compound, symmetry, system, theory, result
WO3, P4/nmm, +4.5% shear strain between [001] and [110], vdW-DF3-opt1, E(ε) − E(0) 5.227 meV per atom; τ_shear 2.646 GPa
6H-SiC, P63mc, +1% biaxial strain in the (10-10) plane, GFN1-xTB (tight binding), "E(ε) − E(0) 3.145 meV per atom; average in-plane normal stress (+ tensile, − compressive) 4.412 GPa"
Nb2LuLaO8, "Cm, no. 8", "+2% biaxial strain in (001), no Poisson relaxation", r2SCAN+rVV10, "E(ε) − E(0) 10.39 meV per atom; average in-plane normal stress (+ tensile, − compressive) 5.940 GPa"
ordered Mg0.75Hg0.25Te, "P-43m, no. 215", uniaxially strained by +3% along [001], WC, "E(ε) − E(0) 1.989 meV per atom; uniaxial stress (+ tensile, − compressive) 0.666 GPa"